DFT results

We ran HSE06 on an O vacancy near the interface of SiO₂ on Si₀.₇₅Ge₀.₂₅(110) at the in-plane lattice constant of Si (3.4 Å from interface 2 in a-SiO₂, coordinated by 2 Si) (remark: one site in one model; the carrier is trapped on other atoms nearby; its rebonding leaves an atom further out short of a bond) and found that its shortest distance across the vacancy, Si-Si (charge state +1) is 5.23 Å and its largest Hirshfeld spin of one atom, on Si (charge state +1) is 0.52 μB.